Simulation summary

* amorphous form of InGaZnO4, O atom (bonded to 1 In, 1 Ga and 1 Zn at 1.84 to 2.07 Å), defect-free, quenched sample 2: LAK on r2SCAN geometries (remark: such values missed their lab check; a learned potential made the glass) ¹⁷O quadrupolar coupling constant C_Q 3.99 MHz